Simulation summary

r²SCAN run on monoclinic La6IrPt2N (P21/c, No. 14) finished: formation energy = -1.00 eV atom⁻¹
r2SCAN+rVV10 run on C15H10BrClO (P-1) finished: volume per atom = 10.8 Å3/atom
r2SCAN+rVV10 run on tetragonal HgGa2Po4 (I-4, No. 82) finished: volume per atom = 34.5 Å3/atom
r2SCAN+rVV10 run on Sr2Ag3AuSb4 (P-4m2) finished: principal component of the electric field gradient at the strontium site = 1.50 ×10²¹ V/m², EFG asymmetry parameter η at the Sr site = 0.14, Sr quadrupolar coupling magnitude = 11.1 MHz, highest-frequency Sr NQR line = 1.84 MHz